Computed values

DFT (r2SCAN) gives hexagonal Pd$_3$In intermetallic (space group P6$_3$/mmc) a net magnetization of 0.0 Bohr magnetons per atom. r²SCAN+rVV10 gives the (102) surface plane of tetragonal titanium molybdenum cobalt germanide (TiMoCo$_2$Ge$_2$) (space group I-42d) (spin-unpolarized) a γ$_{surf}$ of 2.9 J/m². r²SCAN+rVV10 predicts that monoclinic tantalum antimonide (Ta$_3$Sb$_4$) (space group C2/m) has a volume of 21 Å³ per atom. DFT (r2SCAN) gives Cu4O (space group P63/mmc) a volume of 11 Å³ per atom. DFT (r2SCAN) predicts that orthorhombic molybdenum gallium boride (Mo$_2$GaB$_2$) (space group Cmmm) (spin-unpolarized) has a D$_{calc}$ of 8.50 g/cm^3, a cohesive energy per atom of 5.61 eV/atom and a total density of states (TDOS) at E$_F$ of 0.444 per eV per atom. DFT (r2SCAN) predicts that the (001) surface plane of tetragonal titanium vanadium nitride (Ti$_4$V$_4$N$_7$) (space group I4/mmm) has a γ$_{surf}$ of 1.5 J/m². DFT (r2SCAN) gives orthorhombic Sr$_3$Nb$_2$CS$_4$ (space group Cmmm) a maximum local magnetic moment of 0.49 Bohr magnetons, a μ_0M_s of 0.00 T, an absolute value of the spin polarization at E$_F$ of 0.00 % and a magnetic energy difference ΔE = E$_{other}$ − E$_{FM}$ (lowest-energy other order) of -32 meV per magnetic atom. DFT (r2SCAN) gives the (11-20) surface plane of trigonal HgGaAsTe (space group P3m1) an E$_{vac}$ − E$_{VBM}$ of 4.9 eV.